DFT results

We ran PBEsol ΔSCF on r²SCAN+rVV10 geometries on a surface Hf atom (bonded to 6 O, and to O of the adsorbate; 1.6 Å below the adsorbate-free surface's top heavy atom; one of 2 alike) beside intact adsorbed SO2 on hydroxylated ($\bar{1}$11) surface of monoclinic HfO$_2$ with 2.3 terminal and 2.3 bridging OH groups per nm² (at a coverage of 0.76/nm²) (remark: its lab check passed, but had no case like this; less sure for a transition metal in a compound) and found that its ΔE$_B$(Hf 4f7/2) relative to the substrate line is 0.28 eV. When an O atom (bonded to 1 In and 2 Ga at 1.86 to 2.12 Å) in amorphous In-Ga-Zn oxide (In:Ga:Zn = 2:3:1) (defect-free, quenched sample 6) is calculated with HSE06 on r²SCAN geometries (remark: such values missed their lab check; a learned potential made the glass), the ¹⁷O quadrupolar coupling constant C_Q is 3.24 MHz. We ran HSE06 ΔSCF on a Si atom (bonded to 1 F at 1.60 Å, 1 O at 1.62 Å, 1 Si at 2.32 Å and 1 Ge at 2.37 Å; bonded to the added F; 0.5 Å into the Si0.5Ge0.5 from the Si0.5Ge0.5/SiO2 interface at the channel's lower face) at a Si dangling bond (backed by one Ge, one O and one Si) with added F (charge 0; 0.2 Å into the amorphous SiO2 from the Si0.5Ge0.5/SiO2 interface at the channel's lower face) in a stack of HfO$_2$/SiO$_2$/Si$_{0.5}$Ge$_{0.5}$(001) (channel strained to Si) (remark: atoms' shifts narrowly missed their lab check; one small model of the interface; the alloy is an ordered stand-in; the frozen core made Si's shifts 12% too large in test molecules) and found that its Si 2p binding energy minus its average over interior sites of the Si$_{0.5}$Ge$_{0.5}$ without the defect is 1.85 eV. We ran optB88-vdW//rev-vdW-DF2 on the reaction C2H6* → 2 CH3* on Al/Cu-terminated θ-CuAl2(101) (remark: the same calculation in rev-vdW-DF2 missed its lab check) and found that its activation energy from the adsorbed reactant is 2.41 eV and its apparent activation barrier, referenced to the gas-phase reactant is 2.15 eV. We ran r²SCAN+rVV10 on a surface Mo atom (bonded to 10 Mo, and to C and Ru of the adsorbate; 0.1 Å above the adsorbate-free surface's top heavy atom) beside intact adsorbed (benzene)(1,3-cyclohexadiene)ruthenium on clean Mo(110) (at a coverage of 0.89/nm²) (remark: partly dissociated, with a bond stretched by over 18%) and found that its shortest Mo–Mo bond length is 2.59 Å, its longest Mo-Mo bond distance is 3.36 Å, its d(Mo–C_ads) is 2.55 Å and its d(Mo–Ru_ads) is 2.58 Å. When an O atom (bonded to H and P; donating an H bond to O) of intact adsorbed BuPO3H2 on F/a-SiO$_2$ at 4.1 F atoms nm⁻² (at a coverage of 0.69/nm²) is calculated with r²SCAN ΔSCF on r²SCAN+rVV10 geometries (remark: its lab check passed, but had no case like this; one small patch, and a learned potential made the glass; the surface is metastable, as it has a lower form), the O 1s BE (vs. E$_{vac}$ of the adsorbate-free surface, one-point calibration to experiment) is 539.81 eV, the ΔE$_B$(O 1s) relative to the substrate line is 1.01 eV, the initial-state O 1s chemical shift referenced to the substrate signal is 0.95 eV and the O 1s core-level shift from the substrate line (final-state part only) is 0.06 eV. When an O atom (bonded to 1 In and 3 Zn; 3.88 Å from the defect) at interstitial H (charge -1; as a hydroxyl; nearest metals In at 2.5 Å, In at 2.5 Å, Zn at 2.5 Å, In at 2.6 Å and In at 2.7 Å) in amorphous In-Ga-Zn oxide (In:Ga:Zn = 5:1:3) is calculated with HSE06 on r²SCAN geometries (remark: such values missed their lab check; a learned potential made the glass; it may ionize in a larger cell; metals trap two of the electrons, and in HSE06 such forms are almost never as stable as charge +1; includes a lasting rearrangement of the glass), the ¹⁷O quadrupolar coupling constant C_Q is 4.31 MHz. When an O atom (bonded to 4 Zn; 3.26 Å from the defect) at interstitial H (charge -1; as a hydroxyl; nearest metals Zn at 2.5 Å, Zn at 2.5 Å, Zn at 2.8 Å, Zn at 2.9 Å and Ga at 3.0 Å) in non-crystalline Ga-Zn oxide of metal composition Ga:Zn = 1:5 is calculated with r²SCAN (remark: such values missed their lab check; a learned potential made the glass; metals trap two of the electrons, and in HSE06 such forms are almost never as stable as charge +1; includes a lasting rearrangement of the glass), the ¹⁷O quadrupolar coupling constant C_Q is 2.29 MHz and the EFG tensor asymmetry is 0.79. We ran RPBE on hexagonal boron nitride (BN) (space group No. 186) (wurtzite-type, stretched along [2$\bar{1}$$\bar{1}$0] with transverse and shear stresses relaxed to zero) (remark: the same calculation in r2SCAN missed its lab check; in r2SCAN an instability sets in before the peak) and found that its theoretical tensile strength, taken at the first true-stress peak is 86.3 GPa. When the recoil ejection of AlF from the surface of initially bare Al(110), then modified (added F: 13.3 per nm²) (kick along the outward normal to the group AlF as a whole with ligands that it shared with its neighbours, which has 1 Al-Al, 5 Al-F and 1 F-Al bonds to the surface and whose Al lies 2.37 Å below the highest atom, 0.90 nm² cell at 0 K) is calculated with RPBE on r²SCAN geometries (remark: the same calculation in r2SCAN missed its lab check on differences between elements' cohesive energies), the neutral AlF removal energy at frozen geometry is 6.00 eV. When 3.12 cat.% Mg-doped tetragonal ZrO$_2$ (P42/nmc) with 1.56% compensating plus 1.56% uncompensated vacancies on the O sites (zero external stress, random alloy modelled by one Zr$_{31}$MgO$_{62}$ SQS) is calculated with HSE06 (remark: not checked against measurements), the theoretical band gap (counting any defect levels) is 2.0 eV. When a C atom (in C4H10Ga; bonded to 2 H, C and Ga; C-C 1.54 Å, C-Ga 1.97 Å) of the adsorbed product of the step O-H* + GaEt3 → O-GaEt2* + C2H6 on OH-covered β-Ga$_2$O$_3$(010) (terminal hydroxyl density 5.8 nm⁻², bridging hydroxyl density 5.8 nm⁻²) (at a coverage of 0.73/nm²) is calculated with r²SCAN ΔSCF on r²SCAN+rVV10 geometries (remark: its lab check passed, but had no case like this; the product may have lower forms), the C 1s BE (vs. E$_{vac}$ of the adsorbate-free surface, one-point calibration to experiment) is 288.47 eV. When an In atom (bonded to 6 O; 2.45 Å from the defect) at interstitial H (charge +1; as a hydroxyl; nearest metals Zn at 2.4 Å, Ga at 2.4 Å, In at 2.4 Å, Zn at 2.6 Å and In at 2.7 Å) in non-crystalline In–Ga–Zn oxide with [In]:[Ga]:[Zn] = 2:1:3 is calculated with r²SCAN (remark: such values missed their lab check, which had only other elements; a learned potential made the glass; includes a lasting rearrangement of the glass), the ¹¹⁵In quadrupole coupling C_Q (eQV_zz/h) is -182 MHz and the EFG tensor asymmetry is 0.87. When a C atom (in C5H7O2; bonded to H and 2 C, and to W of the surface) of the adsorbed product of the step Cu(acac)2 → Cu(acac)* + acac* on clean W(110) (at a coverage of 0.88/nm²) is calculated with RPBE ΔSCF on r²SCAN+rVV10 geometries (remark: its lab check passed, but had no case like this; the product may have lower forms), the BE(C 1s) relative to the Fermi edge with single-line experimental calibration is 284.19 eV. When the ligand transfer F* + Ga(NMe2)3 → NMe2* + GaF(NMe2)2, which hands NMe2 to the added Al atom (originally bonded to 5 F) on α-AlF3(01-12) with one added AlF3 unit (1.92 nm² cell) is calculated with rev-vdW-DF2//r²SCAN+rVV10 (remark: not checked against measurements), the binding energy of the reactant on the surface before reaction (negative if bound) is -1.95 eV, the reaction energy before product desorption, relative to the separated reactants is -1.97 eV and the ΔE$_{rxn}$ (separated reactants → separated products, lowest-energy surface configuration found) is -0.37 eV. When F on O's site next to F on O's site in HfZrO4 (space group Pc) (polar orthorhombic phase, Hf and Zr in alternate (001) planes, charge -1, spin 1/2, on the O site with 1 Hf and 2 Zr at a mean 2.11 Å and the O site with 1 Hf and 2 Zr at a mean 2.11 Å, about C1 symmetry, nucleus: Zr with 6 O at 2.09 to 2.55 Å and 1 F at 2.14 Å, 3.31 Å from the atom with the most spin) is calculated with PBEsol on HSE06 geometries (remark: hardly checked against measurements for such a metal; this charge is never the stable one; the orbital term is left out, and may be large; the isotropic part lacks core polarization), the b(⁹¹Zr) (axial hf coupling, A∥ = a + 2b) is -8.68 MHz. We ran HSE06 on scandium at the lanthanum position (ScLa) in hexagonal lanthanum(III) oxide (charge +1, spin 1/2, about Cs symmetry, nucleus: Sc with 4 O at 1.99 to 2.02 Å, part of the defect, 3.15 Å from the atom with the most spin) (remark: transition-metal guests' couplings missed their lab check) and found that its isotropic ⁴⁵Sc hyperfine coupling constant A$_{iso}$ is -8.63 MHz and its ⁴⁵Sc dipolar hyperfine coupling constant T (A$_∥$ = a$_{iso}$ + 2T) is -0.39 MHz. When an O atom (bonded to 1 Al at 1.76 Å, 1 Hf at 2.09 Å and 1 Zr at 2.12 Å; 5.1 Å from the defect's centre; 0.1 Å into the orthorhombic Hf0.5Zr0.5O2 from the interface) at interstitial O (charge 0; 4.1 Å into the amorphous Al2O3 from the interface) in a stack of Hf$_{0.5}$Zr$_{0.5}$O$_2$ (orthorhombic, (100) orientation) on Al$_2$O$_3$ (amorphous) is calculated with HSE06 ΔSCF (remark: atoms' shifts narrowly missed their lab check; one small model of the interface; the alloy is an ordered stand-in; a lower structure may be missing), the oxygen 1s binding-energy shift relative to the mean line inside defect-free orthorhombic Hf$_{0.5}$Zr$_{0.5}$O$_2$ is 0.04 eV. When WOF4 adsorbed on Si-terminated tetragonal WSi2(112) precovered with 4.8 CH3 per nm² (1.24 nm² cell) is calculated with rev-vdW-DF2, the maximum W–F bond distance in the adsorbate is 1.89 Å and the W–O bond length in the adsorbate is 1.69 Å. When H_i in the interfacial region of Si$_2$N$_2$O on Si(001) (host a-Si$_2$N$_2$O, depth from interface 2: 0.1 Å, bonded neighbors: 1 N at q = +1, 1 Si at q = -1) is calculated with TASK (remark: one site in one model; shallow levels aren't counted; its depth differs with its charge), the thermodynamically stable charge state with the Fermi level at the Si valence band maximum is 1 e and the equilibrium charge state at E$_F$ = E$_C$ in Si is -1 e. We ran HSE06 on the vacancy–titanium complex (VN–TiSi) in β-trisilicon tetranitride (N site with Si coordination number 3 and average bond distance 1.73 Å, supercell moment 0 μB for charge +3, 1 μB for charge +2, metastable atomic arrangement for charge +3) (remark: one charge is never the lowest (negative U); such energies were too low in their lab check) and found that its vertical emission energy for radiative electron capture at charge state +3 is 4.33 eV and its vertical photoionisation energy for hole release from charge state +3 is 1.43 eV. We ran vdW-DF2 on W(NtBu)2(NMe2)2 adsorbed on bare Ta(110) (coverage 0.81 per nm², reacted: split into WC10H24N3 (on Ta), C2H4N (on Ta) and 2 × H (on Ta), 1 W-N and 2 C-H bonds opened) (remark: the same calculation in r2SCAN+rVV10 missed its lab check; other products may be lower) and found that its reactive adsorption energy E$_{ads}$ vs. gas-phase adsorbate (more negative = stronger binding) is -4.88 eV. When Rh(CH2CHCH2)3 adsorbed on Rh(211) precovered with 2.2 CH2CHCH2 per nm² (1.78 nm² cell) is calculated with RPBE//rev-vdW-DF2 (remark: the same calculation in rev-vdW-DF2 missed its lab check on clean surfaces; an adsorbed state may be short-lived; it may split as it lands), the ΔE$_{ads}$ relative to the clean surface (positive = weaker adsorption) is 3.47 eV. We ran r²SCAN ΔSCF on r²SCAN+rVV10 geometries on a surface Zn atom (bonded to 4 O; 2.6 Å below the adsorbate-free surface's top heavy atom) beside reacted Zr(NEtMe)4 (turned into C12H33N4Zr (with H from the slab, on Ga and O)) on amorphous InGaZnO$_4$ surface at a coverage of 6.9 OH per nm² (at a coverage of 0.43/nm²) (remark: its lab check passed, but had no case like this; one small patch, and a learned potential made the glass; the surface is metastable, as it has a lower form; other products may be lower) and found that its ΔE$_B$(Zn 2p3/2) relative to the substrate line is 0.25 eV, its initial-state Zn 2p3/2 chemical shift referenced to the substrate signal is 0.05 eV and its Zn 2p3/2 core-level shift from the substrate line (final-state part only) is 0.20 eV.